Calculated properties

Calculations on Ag2Cl8NpPb [P-1] with r²SCAN+U yield a number of electrons in occupied 5f states per Np atom of 3.8, a band center ε_5f − E_VBM of occupied Np states of -1.89 eV, a number of electrons in occupied 3p states per Cl atom of 5.4 and a band center ε_3p − E_VBM of occupied Cl states of -2.77 eV.